## intermetallic Ca<sub>2</sub>AuAg (Fm-3m)
DFT (LDA) results
mean density of states in a window of roughly ±0.4 eV centred on E<sub>F</sub>: 0.629 states/eV per atom

## RhAsP (P1)
DFT-PBEsol results
calculated widest band gap in the vicinity of the Fermi level: 0.538 eV
calculated HOMO-LUMO energy gap ΔE<sub>HL</sub>: 0.538 eV

## NiSi (nickel silicide) (Pmmn)
SCAN results
mean density of states in a window of roughly ±0.4 eV centred on E<sub>F</sub>: 0.259 states/eV per atom

## Y<sub>2</sub>Ge<sub>2</sub>O<sub>7</sub> (C2/m)
MACE-MPA-0 (machine-learned potential) results
bulk modulus: 120 GPa

## theta-CuGa<sub>2</sub> (001) (P4/mmm), 5.8 Å film
v2-sregTM results
calculated bandgap energy: 0.0 eV

## BaGa<sub>2</sub>Ge<sub>2</sub> (barium gallium germanide) (P-3m1), (10-11) surface plane, 10.0 Å film
r2SCAN+rVV10 results
remark: doubtful
vacuum work function: 3.4 eV

## intermetallic Ba<sub>5</sub>Pd<sub>2</sub>Au (Fmmm)
rMGGAC results
mean density of states in a window of roughly ±0.4 eV centred on E<sub>F</sub>: 0.759 states/eV per atom

## InAl<sub>4</sub>AsSb<sub>4</sub> (11-20) (R3m), 8.7 Å film
MS1 results
electron affinity (EA): 4.0 eV

## intermetallic Ti<sub>2</sub>Fe (110) (I4/mmm), 6.3 Å film
DFT-PBEsol results
mean density of states in a window of roughly ±0.2 eV centred on E<sub>F</sub>: 0.926 states/eV per atom

## CsSnSb (cesium tin antimonide) (C2/m)
BLYP results
mean density of states in a window of roughly ±0.2 eV centred on E<sub>F</sub>: 0.140 states/eV per atom

## RbTlC<sub>2</sub>O<sub>6</sub> (R-3), neutral vacancy on the thallium sublattice, 40-atom cell, from the pure elements
DFT-HSE06 results
remark: doubtful: it includes the strain energy of another functional's geometry
E<sub>f</sub>: 7.3 eV

## SrHI (P4/nmm), 2D slab, 1 layer
HSE06+D3 results
height difference Δz between the highest and lowest atoms: 5.820 angstrom
cell parameter a: 4.237 angstrom